Fe₄Y₃B₄C₃ (space group I4/mmm), F dopant on a B site (site 1 of 2), 25% F
functional: PBEsol+DMFT
largest screened d-shell local moment in the paramagnetic phase: 2.437 Bohr magnetons
max. d-shell μ_inst: 2.691 Bohr magnetons

AlAu₂, (110) film, about 8 Å thick, with In for the outermost Al
functional: HSE06
DOS within ~0.2 eV of EF: 0.302 states/eV per atom

CuTi₁₀Sb₅ (space group C2), neutral vacancy on the Sb sublattice (next to 10 Ti), 32-atom cell
functional: r2SCAN+SOC
DOS within ~0.4 eV of EF: 0.922 states/eV per atom

AgZn2Ga (space group R3m), (11-20) surface, 5.8 Å film
functional: r2SCAN
calculated energy gap: 0.0 eV

TiCuAl2 (space group R-3m), (11-20) surface, 7.1 Å film
functional: r2SCAN+D3(BJ)
electron work function: 4.0 eV

Au₆Sr₂Ba, (10-10) film, about 7 Å thick ({11-20} on the underlying hexagonal axes)
functional: HSE06
remark: doubtful
electron work function: 3.3 eV

Nb5Se4 (space group I4/m)
functional: r2SCAN
cell volume per atom: 19 Å³/atom

KHSe₃ (space group P1̄), (100) face, 6.3 Å film
functional: PBEsol+D3(BJ)
remark: doubtful: it includes the strain energy of another functional's geometry
specific surface energy: 0.4 J/m²